DFT results

With r²SCAN, we obtain for trigonal LiTlS in P3m1 a volume of 24.6 Å³/atom.
Calculations on cubic caesium platinide in Fm-3m with MACE-MPA-0+D3(BJ) (machine-learned potential) yield a volume of 46.5 Å³/atom.